Calculated properties

| Crystal | Symmetry | System | Method | Calculated electronic band gap [eV] | experiment |
|---|---|---|---|---|---|
| ordered Hf$_{0.2}$Ti$_{0.8}$N(001) surface | I4/m | 6.5-Å-thick slab | DFT (PBE) | 0.00 | - |
| wurtzite gallium arsenide(10$\bar{1}$0) surface | P6$_3$mc | 6.9-Å-thick slab | HSE06@PBE | 1.75 | bulk GaAs (phase not stated): band gap = 1.42 eV (298 K, direct, intrinsic) |